Simulation summary

compound  case  theory  H–O distance (bond formed in the reaction) [Å]  Mayer bond order of the H–O bond formed in the reaction
intermediate of the gas-phase silylation Pt(acac)2 + SiH4 → Pt(SiH3)(acac) + Hacac  singlet, whose only reacting bonds are the old Pt-O and the new Pt-Si; Hacac: acetylacetone (enol), acac: acetylacetonate  ωB97X-D3(BJ)  2.48  0.00